{"formula": "Fe₄Ni₅", "sg": "I4/mmm", "xc": "PBEsol", "remark": "without LO-TO splitting", "ω_max(Γ) [cm^-1]": 284}
{"formula": "SrCa₃Zn₂", "sg": "P4/mmm", "xc": "PBEsol", "remark": "without LO-TO splitting", "ω_max(Γ) [cm^-1]": 181}
{"formula": "Ag₄TeSe₅", "sg": "I4/m", "xc": "PBEsol", "remark": "without LO-TO splitting", "ω_max(Γ) [cm^-1]": 176}
{"formula": "Y₃MnAl₃Si₂", "sg": "P-62m", "xc": "PET-OMat-S (machine-learned potential)", "remark": "not the ground state; without LO-TO splitting", "ω_max(Γ) [cm^-1]": 296}
{"formula": "La₂Al₂Se", "sg": "R-3m", "xc": "PBEsol", "remark": "without LO-TO splitting", "ω_max(Γ) [cm^-1]": 405}
{"formula": "Y₂CoAg", "sg": "P4/mmm", "xc": "PBEsol", "remark": "without LO-TO splitting", "ω_max(Γ) [cm^-1]": 180}
{"formula": "Co₃PdNi₂", "sg": "P4/mmm", "xc": "PBEsol", "remark": "without LO-TO splitting", "ω_max(Γ) [cm^-1]": 270}
{"formula": "VCrFe", "sg": "P4/nmm", "xc": "PET-OMat-S (machine-learned potential)", "remark": "without LO-TO splitting", "ω_max(Γ) [cm^-1]": 336}
{"formula": "Au₂CuIn", "sg": "I4/mmm", "xc": "PET-OMAD-S (machine-learned potential)", "remark": "without LO-TO splitting", "ω_max(Γ) [cm^-1]": 161}
{"formula": "CaCo₄Sn₆", "sg": "I-42m", "xc": "PBEsol", "remark": "without LO-TO splitting", "ω_max(Γ) [cm^-1]": 277}
{"formula": "Pd4Bi3", "sg": "I4/mmm", "xc": "PBEsol", "remark": "without LO-TO splitting", "ω_max(Γ) [cm^-1]": 139}
{"formula": "InSbSe", "sg": "Pm", "xc": "PET-OMAD-S+D3(BJ) (machine-learned potential)", "remark": "without LO-TO splitting", "ω_max(Γ) [cm^-1]": 212}
{"formula": "PdNiSn₄", "sg": "P4/mmm", "xc": "PBEsol", "remark": "without LO-TO splitting", "ω_max(Γ) [cm^-1]": 175}
{"formula": "Ta₂MoCrN₄", "sg": "P-6m2", "xc": "PET-OMat-S (machine-learned potential)", "remark": "without LO-TO splitting", "ω_max(Γ) [cm^-1]": 531}
{"formula": "Ti2Mo2Ru", "sg": "I4/mmm", "xc": "PET-MAD-S 1.6 (machine-learned potential)", "remark": "without LO-TO splitting", "ω_max(Γ) [cm^-1]": 319}
{"formula": "Pd₅AuIn₆", "sg": "P2/m", "xc": "PET-OMAD-S (machine-learned potential)", "remark": "doubtful; without LO-TO splitting", "ω_max(Γ) [cm^-1]": 164}
{"formula": "MoCoNi₂Si₅", "sg": "Imm2", "xc": "PBEsol", "remark": "without LO-TO splitting", "ω_max(Γ) [cm^-1]": 404}
{"formula": "MgAg₃Zn₃", "sg": "P6₃/m", "xc": "PBEsol", "remark": "without LO-TO splitting", "ω_max(Γ) [cm^-1]": 257}
{"formula": "CoCu₂Al₃", "sg": "P3m1", "xc": "PBEsol", "remark": "without LO-TO splitting", "ω_max(Γ) [cm^-1]": 367}
{"formula": "Zn2ZrGe2", "sg": "Cmcm", "xc": "PET-OMAD-S (machine-learned potential)", "remark": "without LO-TO splitting", "ω_max(Γ) [cm^-1]": 239}
{"formula": "La₄YSe₅", "sg": "I4/mmm", "xc": "PET-OMAD-S (machine-learned potential)", "remark": "without LO-TO splitting", "ω_max(Γ) [cm^-1]": 195}
{"formula": "V₅GaGe₂", "sg": "I4/mcm", "xc": "PET-MAD-S 1.6 (machine-learned potential)", "remark": "without LO-TO splitting", "ω_max(Γ) [cm^-1]": 359}
{"formula": "Ni₃Ge₂", "sg": "R-3m", "xc": "PBEsol", "remark": "without LO-TO splitting", "ω_max(Γ) [cm^-1]": 356}
{"formula": "CoAlGe", "sg": "P4/nmm", "xc": "PET-OMat-S (machine-learned potential)", "remark": "without LO-TO splitting", "ω_max(Γ) [cm^-1]": 345}